r2SCAN+rVV10 with HSE06 band edges gives GST124(0001) (R-3m) on rubidium trisulfide (110) (Cmc2_1) (remark: this method missed its lab check) a valence offset (film less substrate) of 0.30 eV and a conduction offset (film less substrate) of -1.97 eV.